Computed values

When GaAl₄AsSb₄(100) surface [Imm2, no. 44] (8.6 Å slab) is calculated with HSE06, the E_vac − E_VBM is 5.33 eV.
We ran PBEsol on Fe₈Au [C2/m, no. 12] and found that its density of electronic states g(E) within roughly 0.4 eV on either side of the Fermi level is 0.924 states/eV per atom, its spin polarization around the Fermi energy is -10.07 % and its largest local magnetic moment (spin contribution) is 2.518 μ_B.
We ran PBEsol+DMFT on D03 Fe₃Ga and found that its max. long-lived d moment (PM state) is 2.270 μ_B and its maximum instantaneous local moment of a d shell is 2.571 μ_B.
We ran PBEsol+DMFT on Ti₄Ta₄W₃(100) surface [C2/m, no. 12] (14.4 Å slab) and found that its max. long-lived d moment (PM state) is 0.310 μ_B, its maximum instantaneous local moment of a d shell is 1.673 μ_B and its quasiparticle mass enhancement factor m*/m_b is 1.138.
When RuAgCu2 [P3m1] is calculated with PBEsol, the C12 is 182.3 GPa, the C13 is 109.3 GPa, the C33 is 281.9 GPa, the C44 is 44.79 GPa, the largest local magnetic moment (spin contribution) is 0.247 μ_B and the Poisson's ratio ν_H in the Hill approximation is 0.358.
When Ti₂MoAl₃(100) surface [Cmmm, no. 65] (4.1 Å slab) is calculated with r2SCAN, the surface energy per unit area is 1.75 J/m^2.
When TaWB [P4/mbm, no. 127] is calculated with r²SCAN+SOC, the calculated E_g is 0.00 eV.
When Ga substituting for Au in AuAg₂ [Fddd, no. 70] (substituted fraction x = 1/8) is calculated with TM (remark: doubtful: it includes the strain energy of another functional's geometry), the energy of substitution is -0.23 eV.
We ran PBEsol on TaWCN(112̄0) surface [P6̄m2, no. 187] (5.8 Å slab) and found that its WF is 4.57 eV.
We ran r²SCAN+rVV10 on a neutral Mo-on-Zr antisite in ZrMoSeTe3 [P3m1] (24-atom cell) and found that its average displacement of first-nearest-neighbor atoms away from the defect site is -0.112 Å and its largest displacement of a host atom is 0.146 Å.
When a (100) film of YAl3O6 (about 10 Å thick (on the ordered crystal's own axes), with Sc for the outermost Al) is calculated with HSE06, the calculated E_g is 2.08 eV.
We ran N12 on Hf substituting for Ca in cubic calcium metasilicate perovskite (substituted fraction x = 1/8) (remark: doubtful: the moment doesn't fit the electron count, so bands are partly filled on this k-mesh) and found that its calculated largest eigenvalue gap in the neighborhood of the Fermi level is 4.457 eV and its calculated electronic gap between occupied and empty levels is 0.000 eV.